Computed values

AlB2P2As (C2), Se at the P position (next to 2 Al and 2 B), 1 in 12
functional: HSE06
lattice parameter a: 10.75 Å
unit cell dimension b: 4.895 Å
unit-cell edge length c: 7.170 Å
average distance from the dopant site to its 4 nearest neighbors: 2.426 Å
relative variation of the volume per atom: 1.175 %

ruthenium silicide (Ru2Si) (Pnma), Mn at the Ru position (site 2 of 2), 1 in 16
functional: PBEsol
lattice parameter a: 5.247 Å
unit cell dimension b: 3.972 Å
unit-cell edge length c: 7.379 Å
average distance from the dopant site to its 13 nearest neighbors: 2.670 Å
relative variation of the volume per atom: -0.325 %

indium aluminum telluride (InAlTe3) (Cc), Ge at the Al position, 1 in 6
functional: r2SCAN
lattice parameter a: 7.479 Å
unit cell dimension b: 13.20 Å
unit-cell edge length c: 7.434 Å
average distance from the dopant site to its 4 nearest neighbors: 2.759 Å
relative variation of the volume per atom: 0.307 %

KZnP (P-6m2), Hg substituting for Zn, 4.17% Hg
functional: HSE06
lattice parameter a: 4.094 Å
unit-cell edge length c: 5.157 Å
average distance from the dopant site to its 3 nearest neighbors: 2.501 Å
relative variation of the volume per atom: 0.586 %